{"compound": "BaPbTi2O6", "space_group": "Pmm2", "system": "periodic 1/1 multilayer", "method": "PBEsol", "m_e* [m0]": 0.73}